First-principles data

A surface Ir atom (bonded to 9 Ir, and to Co of the adsorbate; level with the adsorbate-free surface's top heavy atom; one of 3 alike) beside reacted CoCp(CO)2 (split into C5H5Co (on Ir) and 2 × CO (on Ir)) on bare Ir(111) (coverage 0.98 per nm²) was studied in r2SCAN+rVV10 (remark: other products may be lower), where its shortest Ir–Ir bond equals 2.64 Å, its maximum bond distance r_max(Ir–Ir) equals 2.82 Å and its Ir–Co bond length to the adsorbate equals 2.44 Å.